{"compound": "3C-silicon carbide", "system": "ε_biax = +0.5% in the (110) plane", "method": "r²SCAN", "strain-induced change in total energy [meV/atom]": 0.939, "avg. in-plane stress (+ = tension) [GPa]": 2.893}
{"compound": "BeAu₂SiS₄", "space_group": "I4̄", "method": "HSE06", "theoretical band-gap energy [eV]": 2.3}
{"compound": "TiAu", "space_group": "P4/mmm", "method": "PBEsol+SOC", "N(E) within ~0.2 eV of E_F [states/eV per atom]": 1.183, "average electron speed at the Fermi level [10⁵ m/s]": 4.197}
{"compound": "Ag₂Rh₃Zn", "space_group": "P4/mmm", "method": "r²SCAN", "remark": "without LO-TO splitting", "highest Γ-point phonon frequency [1/cm]": 234}
{"compound": "MnNi₂O₆", "space_group": "P3̄1m", "method": "rVV10", "m_e* [m0]": 1.02}
{"compound": "AlIn₂B₂As₅", "space_group": "Cm", "method": "PBEsol+D3(BJ)", "remark": "doubtful: it includes the strain energy of another functional's geometry", "ΔE_f [eV/atom]": 0.0}
{"compound": "Ca2RhPt3", "space_group": "R-3m", "system": "+6.75% shear strain between [1-100] and [0001]", "method": "r²SCAN", "remark": "without LO-TO splitting", "highest Γ-point phonon frequency [1/cm]": 249}
{"compound": "AuAs₃O₈", "space_group": "C2/m", "method": "PBEsol", "remark": "doubtful", "orientationally averaged effective hole mass (harmonic average) [m0]": 3.639}
{"compound": "YAgSe₂", "space_group": "P4̄2₁m", "method": "r²SCAN+D3(BJ)", "m_e* [m0]": 0.41}
{"compound": "Sr₂AgAuPSb", "space_group": "Cm", "method": "r²SCAN", "V/N [Å3/atom]": 26}
{"compound": "MnAu₂", "space_group": "I4/mmm", "method": "vdW-DF-cx", "N(E) within ~0.2 eV of E_F [states/eV per atom]": 0.306, "average electron speed at the Fermi level [10⁵ m/s]": 8.247, "electron spin polarization in an energy window around E_F [%]": -2.85, "largest atomic spin magnetic moment [μ_B]": 3.838, "measured": "ordered moment 3 μB (CaC2 type, for Mn)"}
{"compound": "AgAuS", "space_group": "P21/m", "system": "+2% biaxial strain in the (100) plane", "method": "r²SCANh", "theoretical band-gap energy [eV]": 0.8}
{"compound": "Ti₆SiAs", "space_group": "Pm3̄", "method": "PET-MAD-S 1.6 (machine-learned potential)", "longitudinal acoustic velocity (polycrystalline average) [km/s]": 5.958, "polycrystalline transverse sound velocity [km/s]": 3.221, "Debye temperature derived from elastic moduli [K]": 429.7}
{"compound": "CdHgSeTe", "space_group": "R3m", "method": "Stillinger-Weber (force field)", "V/N [Å3/atom]": 31}
{"compound": "Ga₂AlNAs₂", "space_group": "P3m1", "system": "keeping the In₂AlNAs₂ lattice", "method": "PET-OMAD-S (machine-learned potential)", "remark": "without LO-TO splitting", "highest Γ-point phonon frequency [1/cm]": 491}
{"compound": "WRuAg₂", "space_group": "Amm2", "method": "r²SCAN+SOC", "V/N [Å3/atom]": 16}
{"compound": "Mg3CuS3Se", "space_group": "Cm", "system": "on the lattice of Mg3CdS3Se", "method": "PBEsol+DMFT", "largest long-lived d-shell local moment in the paramagnetic state [μ_B]": 0.100, "maximum instantaneous local moment of a d shell [μ_B]": 0.523, "quasiparticle mass renormalisation": 1.075}
{"compound": "Mg₂PN₃", "space_group": "Cmc2₁", "system": "ε_biax = -2% in the (100) plane", "method": "HSE06", "theoretical minimum direct band gap [eV]": 5.860}
{"compound": "CoAlSi", "space_group": "P2₁/m", "method": "PBEsol", "ΔE_f [eV/atom]": -0.5}
{"compound": "Nb₄Se₇S", "space_group": "P3m1", "method": "rVV10", "N(E) within ~0.4 eV of E_F [states/eV per atom]": 0.580, "modulus of rigidity (Hill average) [GPa]": 26.65, "modulus of elasticity (Hill average) [GPa]": 66.21, "maximum phonon frequency at Γ (simulation cell) [1/cm]": 320.2, "alloy formation enthalpy from the P3̄m1 parent compounds NbSe₂ and NbS₂ [meV/atom]": 0.540, "Poisson's ratio (Hill)": 0.242}
{"compound": "Ca3Y", "space_group": "Pm-3m", "method": "PBEsol", "remark": "without LO-TO splitting", "highest Γ-point phonon frequency [1/cm]": 180}
{"compound": "PtNO₂F₆", "space_group": "Cmmm", "system": "external pressure of 2 GPa", "method": "HSE06+D3(BJ)", "largest atomic spin magnetic moment [μ_B]": 0.494}
{"compound": "zirconium monoarsenide", "space_group": "P6₃/mmc", "system": "starting from the NiAs-type structure", "method": "MS1", "ΔE_f [eV/atom]": -1.2}
{"compound": "Zr₂Pd", "space_group": "C2/m", "method": "HSE06", "theoretical band-gap energy [eV]": 0.0}
{"compound": "KCaI2Br", "space_group": "Cmcm", "method": "HSE06", "average distance from I to its 2 nearest neighbors [Å]": 3.156}
{"compound": "GaB₃As₃Bi", "space_group": "P3m1", "method": "r²SCAN", "mass per unit volume [g cm⁻³]": 6.340, "mean nearest-neighbor separation [Å]": 2.164, "cell length a [Å]": 3.644, "lattice parameter c [Å]": 12.20, "average distance from the Bi site to its 4 nearest neighbors [Å]": 2.314}
{"compound": "InSbTe₃", "space_group": "Cmc2₁", "method": "rVV10", "remark": "without LO-TO splitting", "highest Γ-point phonon frequency [1/cm]": 163}
{"compound": "Ni3FeAl4", "space_group": "P4/mmm", "method": "PBEsol", "lowest optical phonon frequency at Γ (imaginary shown as negative) [1/cm]": 124.2}
{"compound": "TaW₄", "space_group": "I4/mmm", "method": "r²SCAN+SOC", "V/N [Å3/atom]": 16}
{"compound": "CaLaCu", "space_group": "Cmcm", "method": "HSE06", "V/N [Å3/atom]": 32}
{"compound": "Fr₂MnI₂Cl₄", "space_group": "I4/mmm", "method": "PBEsol", "modulus of rigidity (Hill average) [GPa]": 6.64, "modulus of elasticity (Hill average) [GPa]": 16.97, "maximum phonon frequency at Γ (simulation cell) [1/cm]": 340.0, "largest atomic spin magnetic moment [μ_B]": 2.908, "Poisson's ratio (Hill)": 0.278, "longitudinal acoustic velocity (polycrystalline average) [km/s]": 2.054}
{"compound": "copper aluminum diselenide", "space_group": "P4₂/m", "method": "rVV10", "remark": "without LO-TO splitting", "highest Γ-point phonon frequency [1/cm]": 406}